Simulation summary

gallium in place of an niobium atom in amorphous Ni₆₀Nb₄₀, arithmetic mean over sites
functional: r²SCAN
remark: not checked against measurements; a learned potential made the glass; only 1 site gave a value; sites were chosen for an easy hop of the host's atom
attractive interaction energy with a neighbouring Nb vacancy (negative if repulsive): -0.18 eV
vacancy-mediated migration barrier into an adjacent Nb vacancy: 0.25 eV

tantalum in place of an niobium atom in amorphous NbN, arithmetic mean over sites
functional: r²SCAN
remark: not checked against measurements; a learned potential made the glass; sites were chosen for an easy hop of the host's atom
attractive interaction energy with a neighbouring Nb vacancy (negative if repulsive): 0.07 eV
vacancy-mediated migration barrier into an adjacent Nb vacancy: 1.46 eV
ΔQ relative to Nb self-diffusion (ΔEm − Eb, vacancy mechanism, Eb > 0 for attraction): -0.02 eV